Calculated properties

Li3Mg2Bi2 [C2/m]; DFT (PBEsol); density of states within about 0.2 eV of the Fermi level: 0.293 states/eV per atom